First-principles data

[GGA-PBEsol] BN (space group F-43m, no. 216), -1.5% biaxial strain in the (001) plane: strain energy = 7.566 meV per atom, half-trace of the in-plane stress tensor (compression negative) = -14.10 GPa
[r²SCAN] TiSiC2 (space group R3m, no. 160), +1.5% biaxial strain in the (0001) plane: strain energy = 5.929 meV per atom, half-trace of the in-plane stress tensor (compression negative) = 5.872 GPa
[bond-order (force field)] zinc-blende CdSe, -2.4% uniaxial strain along [001], other dimensions held: strain energy = 3.912 meV per atom, uniaxial stress (+ tensile, − compressive) = -1.957 GPa
[PET-OMAD-S (machine-learned potential)] Lu (space group P63/mmc), +2% uniaxial strain along [0001]: strain energy = 2.956 meV per atom, uniaxial stress (+ tensile, − compressive) = 1.754 GPa
[PET-OMat-S (machine-learned potential)] AlBP2 (space group R3m, no. 160), +2% uniaxial strain along [11-20]: strain energy = 2.955 meV per atom, uniaxial stress (+ tensile, − compressive) = 2.976 GPa
[r²SCAN] ceria (CeO2), +1.5% biaxial strain in the (001) plane, other dimensions held: strain energy = 7.470 meV per atom, half-trace of the in-plane stress tensor (compression negative) = 6.594 GPa
[PET-OMat-S (machine-learned potential)] cubic perovskite CsCdF3 (space group Pm-3m, no. 221), +2% biaxial strain in the (001) plane: strain energy = 4.485 meV per atom, half-trace of the in-plane stress tensor (compression negative) = 1.807 GPa
[GGA-PBEsol] antifluorite Rb2Se, +2.4% biaxial strain in the (001) plane, other dimensions held: strain energy = 5.150 meV per atom, half-trace of the in-plane stress tensor (compression negative) = 0.797 GPa